Simulation summary

An O atom (neighbours In at 2.04 Å (which has 5 O), In at 2.08 Å (6 O), In at 2.11 Å (6 O); 2.63 Å from the defect) at interstitial H (charge -1; as H on metal; nearest metals In at 1.8 Å, In at 2.1 Å, Ga at 2.9 Å, In at 3.0 Å and Ga at 3.4 Å) in a-In–Ga–Zn–O with cation ratio In:Ga:Zn = 2:3:1 was studied in r2SCAN ΔSCF (remark: not checked against measurements; a learned potential made the glass; usually not the lowest form at this charge; without the cell's charged background, about 0.2 eV higher per unit of positive charge), where its core-level O 1s binding-energy shift (relative to its element's mean in the defect-free film) equals -0.87 eV.

An N atom (in C12H29N3Ta; bonded to C and Ta) of reacted Ta(NtBu)(NEt2)3 (split into C12H29N3Ta (on Si and Ti) and C4H10N (on Si and Ti)) on pristine (001) facet of C54-type TiSi₂ (surface concentration Γ = 0.64 nm⁻²) was studied in PBEsol ΔSCF on r2SCAN+rVV10 geometries (remark: not checked against measurements; the thin slab distorts; the surface is metastable, as it has a lower form; other products may be lower), where its core-level N 1s binding-energy shift (relative to N bonded to C and Ta in gaseous Ta(NtBu)(NEt2)3, after adding the adsorbate-free surface's work function) equals -1.12 eV.

Within PBEsol on r2SCAN+rVV10 geometries, a perovskite (SrTiO₃)_8 cell with Ga occupying 1 and Nb occupying 1 of the Ti positions (zero-stress geometry in P1, lowest-energy atomic arrangement found, axes chosen so that apc ≤ bpc ≤ cpc) (remark: not checked against measurements) is found to have a mean Born effective charge of Sr along a of 2.53 e, a mean Born effective charge of Sr along b of 2.53 e, a mean Born effective charge of Sr along c of 2.59 e, a mean Born effective charge of Ti along a of 6.73 e, a mean Born effective charge of Ti along b of 6.73 e and a mean Born effective charge of Ti along c of 7.14 e.

the splitting of a free SiF₃(SH) molecule into neutral SiF₂(SH) and F fragments was studied in ωB97M-V//ωB97X-D3(BJ) (remark: not checked against measurements), where its bond dissociation energy at 0 K equals 6.87 eV.

Within transition-state theory on r2SCAN+rVV10, bis(ethylcyclopentadienyl)ruthenium adsorbed on a full inhibitor layer of trimethoxy(propyl)silane (bound by Si(nPr)(OMe)3 → SiC5H13O2* + CH2O* + ½ H2; 2.0 per nm²), less one molecule per cell, on bare Mo(110) (1.54 nm² cell, gas at 10 Pa) (remark: not checked against measurements; with estimated vibrations) is found to have a log10 of the equilibrium fractional coverage by the intact molecule, ignoring reactions (250 °C) of 0.0.

Within transition-state theory on r2SCAN+rVV10, the reaction Si-O + NH3 → Si-NH2 + H-O of one molecule with one Si-O bond in SiO₂ in the amorphous state (scission of a representative 1.61 Å bond, with 4 O around the attacked silicon and 2 Si subtending 158° at the leaving oxygen) (remark: not checked against measurements; a learned potential made the glass; other bonds change too; may be several orders of magnitude too high; no tunnelling or back reaction) is found to have a log10 of the rate per bond in s⁻¹ (in equilibrium with the gas at 1 bar, 25 °C) of -24.7.

a coherently strained Cu film on bare TiN(100) (2 ML) was studied in r2SCAN+rVV10, where its work function equals 4.01 eV, its shortest distance from the first layer to substrate N equals 1.95 Å, its Bader charge per atom of the first layer equals 0.01 e, its magnitude of the top layer's Hirshfeld spin moment per atom equals 0.00 μB and its top layer's d-band centre relative to the Fermi level equals -2.35 eV.

A surface Zn atom (bonded to 4 O; 1.0 Å below the adsorbate-free surface's top heavy atom; one of 2 alike) beside intact adsorbed SiF4 on amorphous InGaZnO4 with 6.9 OH per nm² (coverage 0.86 per nm²) was studied in PBEsol ΔSCF on r2SCAN+rVV10 geometries (remark: its lab check passed, but had no case like this; one small patch, and a learned potential made the glass; the surface is metastable, as it has a lower form; a bond of the surface opens), where its core-level Zn 2p3/2 binding-energy shift (relative to the substrate's own line) equals 0.49 eV.